Computed values

HSE06 hybrid DFT predicts that In(Sn) in inverse spinel zinc orthostannate in P4₁22 has a distance from the In atom to its nearest neighbour, O (charge +1) of 2.08 Å, a displacement of the In atom from the lattice site (charge +1) of 0.28 Å, a distance from the In atom to its nearest neighbour, O (charge -1) of 2.11 Å and a displacement of the In atom from the lattice site (charge -1) of 0.03 Å.